Within binary-encounter-Bethe (BEB) theory on G0W0 levels//ωB97X-D3(BJ), gaseous Te(NH2)(NHtBu) (name: amido(tert-butylamido)tellurium) (remark: not checked against measurements) is found to have a total EI cross section (50 eV) of 21.9 Å², a total EI cross section (70 eV) of 22.7 Å², a total EI cross section (100 eV) of 21.7 Å², a total EI cross section (200 eV) of 16.8 Å², a total EI cross section (500 eV) of 9.69 Å² and a total EI cross section (1000 eV) of 5.83 Å².